First-principles data

Q: What does r2SCAN+rVV10//rev-vdW-DF2 give for the reaction CO* → C* + O* on Al/Cu-terminated η2-CuAl(001) (axes b < c < a) (remark: the same calculation in rev-vdW-DF2 missed its lab check; the surface itself rearranges)?
A: The activation barrier from the adsorbed reactant is 1.05 eV and the energy of the transition state relative to the gas-phase reactant is 0.26 eV.

Q: What does r2SCAN+rVV10//rev-vdW-DF2 give for the reaction Si2Cl6* → 2 SiCl3* on Si-terminated tetragonal MoSi2(112) precovered with 3.2 PF3 per nm² (1.24 nm² cell) (remark: the same calculation in rev-vdW-DF2 missed its lab check on clean surfaces' barriers; an adsorbed state may be short-lived; a lower path may have been missed; only an estimate, as no saddle converged)?
A: The activation barrier from the adsorbed reactant is 0.55 eV.

Task: estimate the rev-vdW-DF2 result for the reaction Ir(EtCp)(cod)* → Ir(EtCp)* + cod* on Ir(211) precovered with 7.7 CO per nm² (1.82 nm² cell, cod: 1,5-cyclooctadiene) (remark: this method missed its lab check on clean surfaces' barriers; the path may rise further; only an estimate, as no saddle converged).
Answer: activation barrier from the adsorbed reactant 3.61 eV and energy of the transition state relative to the gas-phase reactant 1.73 eV

Task: estimate the RPBE//rev-vdW-DF2 result for the reaction Ru(CH3CH)Cp(CO)2* → RuCp(CO)2* + CH3CH* on Ru(10-11) (remark: an adsorbate's ring lies on the surface, and has nearly left its metal; a lower path, on which other bonds change too, may exist).
Answer: activation barrier from the adsorbed reactant 0.23 eV

Task: estimate the r2SCAN+rVV10//rev-vdW-DF2 result for the reaction Ru(chd)(CO)3* → Ru(CO)3* + chd* on Al-terminated RuAl(100) precovered with 16.1 H per nm² (1.61 nm² cell, chd: 1,3-cyclohexadiene) (remark: the same calculation in rev-vdW-DF2 missed its lab check on clean surfaces' barriers; a lower path may have been missed; only an estimate, as no saddle converged).
Answer: activation barrier from the adsorbed reactant 1.37 eV and energy of the transition state relative to the gas-phase reactant -0.77 eV

Q: What does RPBE//rev-vdW-DF2 give for Cl loss from adsorbed NiCl2 to give NiCl* and Cl* on the Ni/Si termination of NiSi(111) in the presence of preadsorbed Si (2.6 atoms nm⁻²) (surface cell area 1.16 nm²) (remark: it may split as it lands)?
A: The activation barrier from the adsorbed reactant is 0.25 eV.

Task: estimate the optB88-vdW//rev-vdW-DF2 result for the reaction Mo((CH3)3CN)2Cl2* → Mo((CH3)3CN)Cl2* + (CH3)3CN* on Mo(110) precovered with 5.7 CH3 per nm² (1.75 nm² cell) (remark: the same calculation in rev-vdW-DF2 missed its lab check on clean surfaces' barriers; a ligand has nearly left the adsorbed molecule; the barrier may be too high, as the path starts above the reactants' lowest state).
Answer: activation barrier from the adsorbed reactant 0.93 eV

Q: What does r2SCAN+rVV10//rev-vdW-DF2 give for the surface reaction CoH(ads) → Co(ads) + H(ads) on Co/Si-terminated CoSi2(110) (remark: the same calculation in rev-vdW-DF2 missed its lab check)?
A: The activation barrier from the adsorbed reactant is 0.32 eV.

Q: What does rev-vdW-DF2 give for the reaction AlH(CH3)2* → Al(CH3)2* + H* on Al-terminated θ-CuAl2(001) precovered with 2.2 hfac per nm² (1.83 nm² cell, hfac: hexafluoroacetylacetonate) (remark: this method missed its lab check on clean surfaces' barriers; the layer rearranges into a lower form than its reference; the layer has a lower arrangement that the search missed; counts from the reactant's rearranged layer; the search may have missed a lower arrangement of the layer)?
A: The activation barrier from the adsorbed reactant is 0.56 eV and the reverse activation barrier from the separately adsorbed products is 0.35 eV.

Q: What does r2SCAN+rVV10//rev-vdW-DF2 give for the transfer of one hydrogen atom from CCHCHCHC* to the surface, leaving CCHCHCC*, on Al/Ir-terminated IrAl(110) at an initial coverage of 15.6 Al* per nm² (surface cell area 1.02 nm²) (remark: the same calculation in rev-vdW-DF2 missed its lab check on clean surfaces' barriers; the surface itself rearranges)?
A: The activation barrier from the adsorbed reactant is 2.11 eV, the reverse activation barrier from the separately adsorbed products is 1.39 eV and the energy of the transition state less that on the clean surface, both relative to the gas is 0.35 eV.

Task: estimate the optB88-vdW//rev-vdW-DF2 result for the TiSi2(131) surface step SiF3CH3(ad) → SiF2CH3(ad) + F(ad) (Strukturbericht C54, Si/Ti-terminated, cell edges a < b < c) (remark: the same calculation in rev-vdW-DF2 missed its lab check; DFT didn't follow the whole path).
Answer: activation barrier from the adsorbed reactant 0.32 eV and energy of the transition state relative to the gas-phase reactant -0.55 eV

Task: estimate the RPBE//rev-vdW-DF2 result for the reaction Co(acac)3* → Co(CH3C(O)CHC(CH2)O)(acac)2* + H* on Co/Si-terminated CoSi(100) precovered with 10.2 H per nm² (1.56 nm² cell, acac: acetylacetonate) (remark: the reactant is unbound in this method, so this means little).
Answer: activation barrier from the adsorbed reactant 3.48 eV

Task: estimate the r2SCAN+rVV10//rev-vdW-DF2 result for SiH3CH3* dissociation into SiH2CH3* and H* on Si-terminated Mo3Si(110) with 5.9 preadsorbed I atoms per nm² (surface cell area 1.35 nm²) (remark: the same calculation in rev-vdW-DF2 missed its lab check on clean surfaces' barriers; the layer rearranges into a higher form than its reference, and a lower one may exist; getting through the layer probably has a higher barrier).
Answer: activation barrier from the adsorbed reactant 0.37 eV, reverse activation barrier from the separately adsorbed products 0.22 eV and energy of the transition state relative to the gas-phase reactant 0.14 eV

Q: What does r2SCAN+rVV10//rev-vdW-DF2 give for *SiF3N(CH3)2 decomposition to *N(CH3)2 + *SiF3 over the Si-terminated (021) facet of ZrSi2 (lattice constants c < a < b) (remark: the same calculation in rev-vdW-DF2 missed its lab check; DFT didn't follow the whole path)?
A: The activation barrier from the adsorbed reactant is 0.42 eV and the energy of the transition state relative to the gas-phase reactant is -0.11 eV.

Q: What does r2SCAN+rVV10//rev-vdW-DF2 give for CH3C(a) → CH3(a) + C(a), Ni2Al3(10-11), Al termination (remark: the same calculation in rev-vdW-DF2 missed its lab check)?
A: The activation barrier from the adsorbed reactant is 1.78 eV.

Task: estimate the rev-vdW-DF2 result for the reaction CH3OH* → CH2OH* + H* on Al-terminated D023-ZrAl3(110) (remark: this method missed its lab check).
Answer: activation barrier from the adsorbed reactant 1.60 eV and energy of the transition state relative to the gas-phase reactant 0.81 eV

Task: estimate the rev-vdW-DF2 result for the reaction Al(CH3)3* → Al(CH3)2* + CH3* on the Al/Ni termination of NiAl(110) precovered by PF3 at 3.2 per nm² (surface cell area 0.94 nm²) (remark: this method missed its lab check on clean surfaces' barriers; it may split as it lands).
Answer: activation barrier from the adsorbed reactant 0.08 eV

Task: estimate the r2SCAN+rVV10//rev-vdW-DF2 result for SiH4(ads) → SiH3(ads) + H(ads) on Si-terminated tetragonal WSi2(112), N(CH3)2-precovered at 4.0 nm⁻² (surface cell area 1.24 nm²) (remark: the same calculation in rev-vdW-DF2 missed its lab check on clean surfaces' barriers).
Answer: activation barrier from the adsorbed reactant 0.68 eV, reverse activation barrier from the separately adsorbed products 1.44 eV and energy of the transition state relative to the gas-phase reactant 0.43 eV

Task: estimate the RPBE//rev-vdW-DF2 result for the reaction Rh(EtCp)(chd)* → Rh(cyclo[C(CHCH3)CHCHCHCH])(chd)* + H* on Rh(100) (chd: 1,3-cyclohexadiene) (remark: the reactant is unbound in this method, so this means little).
Answer: activation barrier from the adsorbed reactant 0.38 eV

Q: What does optB88-vdW//rev-vdW-DF2 give for the reaction (Cp)* → cyclo[CCHCHCHCH]* + H* on Si-terminated NiSi2(111) precovered with 7.8 O per nm² (surface cell area 1.15 nm²) (remark: the same calculation in rev-vdW-DF2 missed its lab check on clean surfaces' barriers; the surface itself rearranges; the layer rearranges into a lower form than its reference; the layer has a lower arrangement that the search missed; counts from the reactant's rearranged layer; the search may have missed a lower arrangement of the layer; may include a further rebuilding of the surface)?
A: The activation barrier from the adsorbed reactant is 1.52 eV.

Task: estimate the RPBE//rev-vdW-DF2 result for the bond scission of adsorbed CH3CH(CH3)O that gives CH3C(CH3)O* and H* on platinum (111).
Answer: activation barrier from the adsorbed reactant 0.04 eV

Task: estimate the rev-vdW-DF2 result for SiH3SiHSiH3* → SiH3SiH* + SiH3* on Si-terminated Mo5Si3(110) (remark: this method missed its lab check).
Answer: activation barrier from the adsorbed reactant 0.35 eV

Q: What does optB88-vdW//rev-vdW-DF2 give for the reaction Al(CH3)3* → Al(CH3)2* + CH3* on Al/Sc-terminated Al3Sc(111) precovered with 7.7 Br per nm² (1.16 nm² cell) (remark: the same calculation in rev-vdW-DF2 missed its lab check on clean surfaces' barriers)?
A: The activation barrier from the adsorbed reactant is 1.81 eV and the energy of the transition state relative to the gas-phase reactant is 1.21 eV.

Q: What does RPBE//rev-vdW-DF2 give for CoH(PF3)3* → CoH(PF3)2* + PF3* on Co(0001)?
A: The activation barrier from the adsorbed reactant is 0.64 eV.